First-principles data

According to r2SCAN, Hf2ZrPd2 [P4/mbm, #127] has an absorption cross section per particle volume (C_abs/V) for a small sphere immersed in water, 400 to 700 nm of 21 μm²/μm³ and an absorption cross section per particle volume (C_abs/V) for a small sphere immersed in water, 700 to 1350 nm of 4.0 μm²/μm³. At the r2SCAN level, Ba2Sr2Pt [P4/mmm, #123] shows an absorption cross section per particle volume (C_abs/V) for a small sphere immersed in water, 400 to 700 nm of 42 μm²/μm³ and an absorption cross section per particle volume (C_abs/V) for a small sphere immersed in water, 700 to 1350 nm of 8.0 μm²/μm³. At the r2SCAN level, Sr2InGa3 [Cm, #8] shows an absorption cross section per particle volume (C_abs/V) for a small sphere immersed in water, 400 to 700 nm of 10 μm²/μm³ and an absorption cross section per particle volume (C_abs/V) for a small sphere immersed in water, 700 to 1350 nm of 3.6 μm²/μm³. According to r2SCAN, NiPt3 [Cmmm, #65] has an absorption cross section per particle volume (C_abs/V) for a small sphere immersed in water, 400 to 700 nm of 13 μm²/μm³ and an absorption cross section per particle volume (C_abs/V) for a small sphere immersed in water, 700 to 1350 nm of 2.4 μm²/μm³. According to r2SCAN, Sc3Pt2Zn [P-3m1, #164] has an absorption cross section per particle volume (C_abs/V) for a small sphere immersed in water, 400 to 700 nm of 27 μm²/μm³ and an absorption cross section per particle volume (C_abs/V) for a small sphere immersed in water, 700 to 1350 nm of 6.5 μm²/μm³. At the r2SCAN level, TiNiPtGa [I-4m2, #119] shows an absorption cross section per particle volume (C_abs/V) for a small sphere immersed in water, 400 to 700 nm of 11 μm²/μm³ and an absorption cross section per particle volume (C_abs/V) for a small sphere immersed in water, 700 to 1350 nm of 3.4 μm²/μm³. According to r2SCAN+rVV10, Sc3SbTe2 [Immm, #71] has an absorption cross section per particle volume (C_abs/V) for a small sphere immersed in water, 400 to 700 nm of 13 μm²/μm³ and an absorption cross section per particle volume (C_abs/V) for a small sphere immersed in water, 700 to 1350 nm of 15 μm²/μm³. According to r2SCAN, Y2IrAg [P4/mmm, #123] has an absorption cross section per particle volume (C_abs/V) for a small sphere immersed in water, 400 to 700 nm of 26 μm²/μm³ and an absorption cross section per particle volume (C_abs/V) for a small sphere immersed in water, 700 to 1350 nm of 7.9 μm²/μm³.